With r2SCAN, we obtain for the recoil ejection of GaF from the surface of rearranged form of fluorinated β-Ga2O3(010), with terminal F and bridging F (kick along the outward surface normal applied to GaF as a unit, bridging ligands included, 2 Ga-O, 3 Ga-F and 1 F-Ga surface bonds, Ga 1.57 Å beneath the topmost atom, 1.37 nm² supercell, T = 0 K) a mean length of its Ga-O bonds to the surface (before the kick) of 2.00 Å, a mean length of its Ga-F bonds to the surface (before the kick) of 1.90 Å, a length of its F-Ga bond to the surface (before the kick) of 1.92 Å, a Ga-F bond length within the group (before the kick) of 1.87 Å, a total Bader charge of the group (before the kick) of 1.39 e and a Bader charge of the kicked Ga (before the kick) of 2.10 e.